Calculated properties

In$_3$Sn [I4/mmm] by DFT (PBE) => formation enthalpy 0.0 eV atom⁻¹
RuIr [R$\bar{3}$m] by PW91 => formation enthalpy 0.0 eV atom⁻¹